{"compound": "CaMgZn2Al2 intermetallic", "space_group": "P-3m1", "method": "mBEEF", "electronic density of states near the Fermi level (within about 0.4 eV) [states/eV per atom]": 0.366}
{"compound": "YRh2Pt", "space_group": "C2/m", "system": "Al substituting for Pt (site 1 of 2), 1 in 9", "method": "hybrid DFT (HSE06)", "electronic density of states near the Fermi level (within about 0.4 eV) [states/eV per atom]": 0.486}
{"compound": "Hf5In3 intermetallic", "space_group": "P6_3/mcm", "system": "substitutional W on the Hf site (8-fold site), 1 of 20 replaced", "method": "MS0", "electronic density of states near the Fermi level (within about 0.4 eV) [states/eV per atom]": 0.773}
{"compound": "ScCuGa2 intermetallic", "space_group": "P4/mmm", "method": "r2SCAN+SOC", "electronic density of states near the Fermi level (within about 0.4 eV) [states/eV per atom]": 0.462}
{"compound": "Cu2O3", "space_group": "Cmmm", "method": "r2SCAN+rVV10", "electronic density of states near the Fermi level (within about 0.4 eV) [states/eV per atom]": 0.340, "spin polarisation in the vicinity of the Fermi level [%]": -15.04, "maximum atom-resolved spin moment [μ_B]": 0.719}
{"compound": "HfZr6N7", "space_group": "C2/m", "method": "BEEF-vdW", "electronic density of states near the Fermi level (within about 0.4 eV) [states/eV per atom]": 0.323}
{"compound": "Co2AlGe2 (cobalt aluminum germanide)", "space_group": "P-3m1", "system": "neutral vacant Al site, periodic cell with 30 atoms", "method": "DFT (r2SCAN)", "electronic density of states near the Fermi level (within about 0.4 eV) [states/eV per atom]": 0.553}
{"compound": "Nb2Fe3Al intermetallic", "space_group": "P6_3/mmc", "method": "hybrid DFT (HSE06)", "electronic density of states near the Fermi level (within about 0.4 eV) [states/eV per atom]": 0.664, "spin polarisation in the vicinity of the Fermi level [%]": 25.84, "maximum atom-resolved spin moment [μ_B]": 2.975}
{"compound": "Ta5Ti3C8", "space_group": "C2/m", "system": "neutral C vacancy (site 2 of 3), 32-atom cell", "method": "DFT (PBEsol)", "electronic density of states near the Fermi level (within about 0.4 eV) [states/eV per atom]": 0.301}
{"compound": "ordered WVS3.5Se0.5", "space_group": "Cm", "method": "r2SCAN+D3(BJ)", "electronic density of states near the Fermi level (within about 0.4 eV) [states/eV per atom]": 0.196, "spin polarisation in the vicinity of the Fermi level [%]": -52.32, "maximum atom-resolved spin moment [μ_B]": 0.944}
{"compound": "Ti3Ir2Ge3", "space_group": "P-62m", "system": "Al substituting for Ge, 1 in 9", "method": "hybrid DFT (HSE06)", "electronic density of states near the Fermi level (within about 0.4 eV) [states/eV per atom]": 0.457}
{"compound": "Ta2W2Ru intermetallic", "space_group": "I4/mmm", "method": "rMS-RPBEl", "electronic density of states near the Fermi level (within about 0.4 eV) [states/eV per atom]": 0.714}